First-principles data

Compound  Symmetry  Case  Functional  Bond length B-H (at the defect) [Å]
wurtzite BeO  P63mc  hydrogen–boron defect pair (H_i–B_Be), C1-symmetric defect with net charge -2  PBEsol at r2SCAN's lattice  1.159